Simulation summary

Formula & Space group & System & Functional & Remark & Result \\
\hline
two-atom system of uncharged Co and Ge in free space & - & most stable electronic state found, E = 0 for the dissociated atoms & scalar-relativistic r2SCAN & not checked against measurements & energy relative to the separated atoms at R = 0.25 Å 9007.9 eV; energy relative to the separated atoms at R = 0.3 Å 5869.8 eV; energy relative to the separated atoms at R = 0.35 Å 4010.1 eV; energy relative to the separated atoms at R = 0.4 Å 2697.2 eV; energy relative to the separated atoms at R = 0.45 Å 1865.8 eV; energy relative to the separated atoms at R = 0.5 Å 1332.9 eV \\
zinc-blende GeSi & F-43m & K on Si's site, with the pure elements as reservoirs & rev-vdW-DF2 with HSE06 band edges & not converged with the cell's size; not checked against measurements & defect formation energy E^f for a mid-gap Fermi level 3.32 eV; q minimizing the formation energy E$_f$(q) at E$_F$ = E$_g$/2 above the VBM 0.00 e \\
HfO$_2$/nitrided SiO$_2$ bilayer on a (001)-oriented silicon substrate & - & model's 2 O atoms bonded to two Si and one Hf in the amorphous SiO2 on the channel's lower face in a stack & PBEsol on HSE06 geometries & atoms' shifts narrowly missed their lab check; one small model of the interface; includes this model's interface dipole & mean initial-state O 1s chemical shift referenced to the average binding energy in the interior of the amorphous SiO$_2$ on the upper channel surface 1.06 eV; lowest oxygen 1s binding-energy shift without final-state effects, measured from the mean line position inside the amorphous SiO$_2$ on the channel's upper surface 0.94 eV; max. initial-state O 1s BE shift vs. the mean line inside a-SiO$_2$ on the channel's top face 1.19 eV \\
acetic acid adsorbed on α-cristobalite SiO2(101) with 4.9 single silanols per nm² & - & intact molecule, surface coverage 0.61 nm^-2 & r2SCAN+rVV10 & - & Bader charge on the adsorbate (net, positive for electron loss) 0.02 e; vacuum level shift ΔE$_{vac}$ due to adsorption -0.30 eV \\
amorphous InGaZnO4 (cooled at 270 K/ps) & - & O atom (of a hydroxyl; neighbours Ga at 1.83 Å (which has 4 O); H at 0.969 Å; 0.97 Å from the defect) at interstitial H (charge -1; as a hydroxyl; nearest metals Ga at 2.3 Å, Ga at 2.8 Å, In at 3.3 Å, In at 3.3 Å and In at 3.6 Å) & HSE06 on r2SCAN geometries & such values missed their lab check; a learned potential made the glass; metals trap two of the electrons, and in HSE06 such forms are almost never as stable as charge +1 & C_Q(¹⁷O) -7.19 MHz; η$_Q$ 0.88 \\
TiN(111), with a full layer of O in the places of the next N, and H on one O in three & - & O atom (bonded to Ru, and to Ti of the surface; one of 2 alike) of intact adsorbed RuO4, coverage 1.08 per nm² & r2SCAN on r2SCAN+rVV10 geometries & an idealized termination; partly dissociated, with a bond stretched by over 18%; a bond of the surface opens & O Bader charge (ground state) -0.96 e; O Bader charge (core-hole state, incl. hole charge) -0.66 e; ΔN$_{Bader}$ of the adsorbate (core-hole state minus ground state, overestimates charge transfer) 0.82; spread of initial-state O 1s binding-energy shifts over like sites (maximum minus minimum) 0.20 eV \\
organosilica glass (SiCOH) with Si:CH3 = 3:1 (model composition Si$_{30}$C$_{10}$O$_{55}$H$_{30}$) & - & reaction Si-O + HCl → Si-Cl + H-O of one molecule with one Si-O bond, site selected as typical, Si–O distance 1.62 Å, first shell of 4 O for the attacked Si and 2 Si for the leaving O, Si–O–Si = 132° & r2SCAN+rVV10 & the glass is a bond-switching model & calculated electronic gap of the cell at k = 0 before the gas molecule enters 6.16 eV; calculated band gap E$_g$ of the simulation cell (Γ point, pre-reactive complex) 6.14 eV; calculated product-state energy gap of the cell at the Gamma point 6.21 eV \\
an O vacancy in amorphous In-Ga-Zn oxide (In:Ga:Zn = 1:4:1) & - & 174-atom sample no. 5 & HISS & a learned potential made the glass; not checked against measurements & +2/0 transition level depth below the conduction band edge, from the global-minimum site of each charge state 0.42 eV \\
CoSi$_2$ (cobalt disilicide) & Fm-3m & freestanding 1.74 nm (111) film, 17-layer slab, Si-terminated on both sides, outermost Si–Si interlayer spacing 1.53 Å before relaxation & r²SCAN & this method missed its lab check on elements' work functions & work function 5.75 eV \\
W(110) (clean surface) & - & reaction [C3H9O3Si]* + Hf(NMe2)4 → NMe2* + [C3H9O3Si]Hf(NMe2)3* (Hf(NMe2)4 = tetrakis(dimethylamido)hafnium) at a full inhibitor layer of trimethoxy(phenyl)silane (bound by SiPh(OMe)3 → SiC9H13O3* + ½ H2; 1.3 per nm²), 1.48 nm² surface unit cell, gas-phase pressure of 10 Pa & transition-state theory on rev-vdW-DF2//r2SCAN+rVV10 & not checked against measurements; from a constrained structure, not a true saddle; the product can fall back, so it assumes a further step that takes 1 s; with estimated vibrations & log10(net TOF / s⁻¹) at 150 °C, without competing reactions -10.7; log10(net TOF / s⁻¹) at 250 °C, without competing reactions -9.9; log10(net TOF / s⁻¹) at 350 °C, without competing reactions -10.0 \\
one Ag atom adsorbed on the bare (0001) surface of α-Al$_2$O$_3$ & - & - & transition-state theory on PBEsol & the same calculation in r2SCAN+rVV10 missed its lab check on barriers; the prefactor is assumed, and may be tenfold off & single-path hopping rate in the most favorable direction at 25 °C 6.3e+09 s⁻¹; single-path hopping rate in the most favorable direction at 100 °C 3.2e+10 s⁻¹; single-path hopping rate in the most favorable direction at 250 °C 2.1e+11 s⁻¹; single-path hopping rate in the most favorable direction at 400 °C 6.6e+11 s⁻¹ \\
zinc-blende GaP & F-43m & Y on Ga's site, neutral, 1e20 defects/cm³ & HSE06 (partly with r2SCAN force constants) + T-matrix and Boltzmann transport & the same calculation in r2SCAN missed its lab check; from a small supercell, whose images affect the defect strongly & mean phonon-defect scattering rate at 0.5 THz (force-constant perturbation only) 0.053 ns⁻¹; mean phonon-defect scattering rate at 1 THz (force-constant perturbation only) 1.1 ns⁻¹; mean phonon-defect scattering rate at 1.5 THz (force-constant perturbation only) 11 ns⁻¹; mean phonon-defect scattering rate at 2 THz (force-constant perturbation only) 200 ns⁻¹; mean phonon-defect scattering rate at 3 THz (force-constant perturbation only) 80 ns⁻¹ \\
gaseous PbBr3⁺ & - & singlet, rearranged, cation of: lead tribromide & ωB97X-D3(BJ) & - & Hirshfeld atomic charge of Pb 0.70 e; least positive Hirshfeld partial charge among the bromine atoms -0.11 e; maximum Hirshfeld partial charge among the Br atoms 0.21 e \\
the reaction Rh(CH2CHCH2)3* → Rh(CH2CHCH2)2* + CH2CHCH2* on Rh(111) precovered with 5.1 H per nm² & - & 1.57 nm² cell & optB88-vdW//rev-vdW-DF2 & the same calculation in rev-vdW-DF2 missed its lab check on clean surfaces' barriers; only an estimate, as no saddle converged & activation energy from the adsorbed reactant 0.33 eV \\
reaction Cu(cyclo[CCHCHCHCH])(P(CH3)3)* → Cu(P(CH3)3)* + cyclo[CCHCHCHCH]* on Cu(111) & - & - & rev-vdW-DF2 & this method puts whole depositions too far uphill & reaction energy for separately adsorbed reactants and products 0.83 eV \\
the gas-phase ligand exchange MoCp2Cl2 + AlH3 → MoHCp2Cl + AlH2Cl & - & - & ωB97X-D3(BJ) & - & new Al–Cl bond length in the second product 2.10 Å; Mayer bond order between the newly bonded Al and Cl atoms in the second product 1.18; charge on the aluminum centre in the second product by Hirshfeld partitioning 0.52 e \\
NH$_3$-promoted aqueous-phase hydrolysis of the Al-O linkage in the Al(OH)$_2$(H$_2$O)-OAl(OH)$_2$(H$_2$O) cluster representing Al$_2$O$_3$ & - & 3 extra explicit H2O, [etchant] = 1 M, hydrolysis pathway & PBE0-D3(BJ)/SMD//B3LYP-D4 & this method missed its lab check; the change with temperature is unreliable; the metal has fewer neighbors than in many solids, so may react far more easily than its film; the metal may hold too few waters; ωB97M-V's barriers on metals are below measured ones; forms with a further bridge, which can be much lower, were left out & log₁₀(k$_{TST}$/s⁻¹) per bond (80 °C, [etchant] = 1 M) 6.4 \\
N(CH3)3 adsorbed on Al/Ni-terminated NiAl(110) & - & - & optB88-vdW//rev-vdW-DF2 & the same calculation in rev-vdW-DF2 missed its lab check & adsorbate binding energy (negative = attractive) -1.09 eV; reaction energy to form it from the gases CH$_4$, NH$_3$ and H$_2$ 1.52 eV \\
gaseous IrI2 & - & name: iridium diiodide & r2SCAN-D4//ωB97X-D3(BJ) & not checked against measurements & vertical IE 8.79 eV; EA_ad 3.05 eV \\
fluorinated (-111) surface of monoclinic HfO$_2$ with 18.3 F atoms per nm² & - & reaction Hf* + F* + Zn(C2H5)2(g) → Hf(C2H5)* + ZnF(C2H5)(g) at a top Hf atom (originally bonded to already come out onto the surface, 6.3 Å from its site, and has 6 F), 1.31 nm² cell of a rebuilt version of the surface & ωB97M-V//r2SCAN+rVV10 & not checked against measurements; the surface has many rebuilt forms, and lower ones may exist; the surface is metastable, as it has a lower form & reaction energy of ligand uptake 1.06 eV \\
Zn substituting for one Ni atom at a depth of 3.3 Å in Ni/Si-terminated NiSi(010) & - & b < a < c setting & rev-vdW-DF2 & this method missed its lab check on pure metals & E$_{sub}$ (Zn from Zn(s), Ni to FM Ni(s)) 2.01 eV; energy of the impurity at this site relative to the same kind of site 5.0 Å deep (negative means more stable here) -0.06 eV \\
amorphous In-Zn-O with In:Zn = 1:5 & - & Zn atom (bonded to 4 O at 1.94 to 2.03 Å), quenched structure 2, no defects & r2SCAN with semicore states & such values missed their lab check; a learned potential made the glass & ⁶⁷Zn quadrupolar coupling constant C_Q 20.6 MHz \\
I-terminated Si(100)-(2×1) (one I per dimer atom) & - & etch step (*Si)2(*SiI)SiI + HI(g) → (*Si)(*SiI)SiI2 + *SiH (HI breaking the Si-Si back bond), lateral cell size: 1.18 nm² & HSE06-D3(BJ)//r2SCAN+rVV10 with a ωB97M-V cluster correction & r2SCAN+rVV10 missed its lab check on barriers; a lower path may exist; includes the strain of a crowded layer & barrier height ΔE‡ above the adsorbed pre-reaction complex 3.04 eV; ΔE‡ measured from the separated reactants 2.80 eV; E$_a$,rev 1.72 eV; overall forward barrier (maximum energy rise between any two states in reaction order) 3.04 eV \\
amorphous indium gallium zinc oxide with an atomic ratio of In:Ga:Zn = 4:2:3 & - & O atom (bonded to 4 In at 2.18 to 2.21 Å), quenched structure 4, no defects & r²SCAN & such values missed their lab check; a learned potential made the glass & C_Q(¹⁷O) 1.48 MHz; η$_Q$ 0.89 \\
otherwise H-terminated GaN(0001) & - & reaction H2(g) + C2H5* → H* + C2H6(g) (exchange with a surface group; the molecule's H atom bonds to the surface group's C atom, and the rest of the molecule stays on the surface) at a surface Ga atom, 75% H coverage of the top-layer atoms, H bonded to a neighbouring Ga, lateral cell area 1.05 nm² & r2SCAN+rVV10 & - & R(H-C) in the transition-state geometry, new bond 1.55 Å; d(H–H) at the TS (bond cleaved) 0.95 Å; R(Ga-C) in the transition-state geometry, bond broken 2.14 Å; lower bound on the imaginary vibrational wavenumber of the transition state 801 cm-1 \\
two-atom system of uncharged N and K in free space & - & most stable electronic state found, E = 0 for the dissociated atoms & scalar-relativistic Hartree-Fock & not checked against measurements & energy relative to the separated atoms at R = 0.35 Å 899.3 eV; energy relative to the separated atoms at R = 0.4 Å 652.2 eV; energy relative to the separated atoms at R = 0.45 Å 490.4 eV; energy relative to the separated atoms at R = 0.5 Å 377.7 eV; energy relative to the separated atoms at R = 0.6 Å 225.5 eV; energy relative to the separated atoms at R = 0.7 Å 130.6 eV \\
C11b molybdenum disilicide & - & - & r2SCAN + spin-orbit coupling & not checked against measurements & (ħω_p,a)² 4.56 eV²; (ħω_p,c)² 6.78 eV² \\
reaction Mo(acac)* → Mo* + acac* on Mo(110) & - & acac: acetylacetonate & harmonic transition-state theory on r2SCAN+rVV10//rev-vdW-DF2 & the same calculation in rev-vdW-DF2 missed its lab check on barriers; the barrier may be far too high, as the path may not begin at the reactant's lowest pose & log10 of the forward rate coefficient in s⁻¹ at 200 °C 6.3; log10 of the forward rate coefficient in s⁻¹ at 300 °C 7.4; log10 of the forward rate coefficient in s⁻¹ at 400 °C 8.1; base-10 logarithm of the per-site reverse rate constant in s⁻¹ at 300 °C and unit coverages 5.7 \\
gaseous 1,3-C4F6 & - & name: hexafluoro-1,3-butadiene & ωB97X-D3(BJ) & - & C-F bond length (min.) 1.314 Å; longest C-F bond 1.347 Å; shortest C–C bond distance 1.327 Å; longest C–C bond distance 1.455 Å \\
TaP (tantalum phosphide) & I4$_1$md & freestanding [100]-oriented nanowire, 1.2 nm in diameter,, 24 atoms per unit cell, composition Ta$_{12}$P$_{12}$ & RPBE on rescaled r2SCAN geometries & not checked against measurements & energy per atom relative to the bulk crystal at 0 K 0.764 eV per atom; effective surface energy γ$_{eff}$ at 0 K (excess energy per nominal area) 2.30 J m-2 \\
adsorbate-free GaAs(001)-β2(2×4) & - & reaction AsH3(g) → AsH2* + H* (dissociative adsorption) at the two atoms of one dimer (bare As and bare As), for a top dimer in a 2.55 nm² periodic cell & transition-state theory on r2SCAN+rVV10 & this method missed its lab check on barriers; a higher saddle may lie on the way & log10 r (r in s⁻¹ per free site), from the gas phase at 1 Torr and 400 °C -9.1; log10 r (r in s⁻¹ per free site), from the gas phase at 1 Torr and 550 °C -6.8; log10 r (r in s⁻¹ per free site), from the gas phase at 1 Torr and 700 °C -5.1 \\
Hf(NMe2)4 adsorbed on bare α-MoO3(010) & - & intact molecule, surface coverage 0.77 nm^-2 & r2SCAN+rVV10 & the gap nearly closes, so it's sensitive to the cell and method & shortest Hf_ads–O_surf bond distance 2.19 Å; largest change in hafnium-nitrogen bond length on adsorption 0.143 Å; largest change in carbon-hydrogen bond length on adsorption 0.010 Å \\